Calculated properties

Q: What does ωB97M-V/SMD//B3LYP-D4 with no outer waters give for aqueous [Ir(OH)2(H2O)4]²⁺ (octahedral, doublet)?
A: The IAO partial charge of Ir is 1.70 e, the mean IAO charge of the aqua ligands is 0.25 e, the mean q_IAO per OH ligand is -0.36 e, the IAO partial charge of the most positively charged hydrogen atom is 0.461 e and the Ir spin population is 0.68.

Task: estimate the ωB97M-V/SMD//B3LYP-D4 with no outer waters result for [IrCl(H2O)5]²⁺ in aqueous solution (octahedral structure, 2S + 1 = 1) (remark: a structure keeps a stray imaginary mode).
Answer: IAO partial charge of Ir 1.29 e, chlorine ligand partial charge from intrinsic atomic orbital analysis -0.53 e, mean IAO charge of the aqua ligands 0.25 e and IAO partial charge of the most positively charged hydrogen atom 0.456 e

Task: estimate the ωB97M-V/SMD//B3LYP-D4 with no outer waters result for aqueous [Ir(NH3)2(H2O)4]⁴⁺ (octahedral, doublet).
Answer: IAO partial charge of Ir 1.74 e, mean q_IAO per NH₃ ligand 0.46 e, mean IAO charge of the aqua ligands 0.34 e, IAO partial charge of the most positively charged hydrogen atom 0.489 e and Ir spin population 0.84

Q: What does ωB97M-V/SMD//B3LYP-D4 with no outer waters give for aqueous [Ir(NH3)6]³⁺ (octahedral, singlet)?
A: The IAO partial charge of Ir is 1.13 e, the mean q_IAO per NH₃ ligand is 0.31 e and the IAO partial charge of the most positively charged hydrogen atom is 0.349 e.